Simulation summary

## interstitial H in the Ru(10-11) subsurface, 10.6 H/nm² adlayer (7 per cell), weakest-bound atom placed in its most stable position 2.15 to 4.3 Å beneath the surface, all others adsorbed
r2SCAN+rVV10 on rescaled rev-vdW-DF2 geometries results
remark: the same calculation in rev-vdW-DF2 missed its lab check on pure metals
energy relative to H on the surface: 0.95 eV

## subsurface H interstitial in NiSi(010) (Ni/Si termination), b < a < c setting, least strongly bound H of an adlayer of 10.4 nm⁻² (6/cell), others kept on the surface, lowest-energy site at 2.15 to 4.3 Å depth
BEEF-vdW on rescaled rev-vdW-DF2 geometries results
remark: the same calculation in rev-vdW-DF2 missed its lab check on pure metals
energy relative to H on the surface: 0.99 eV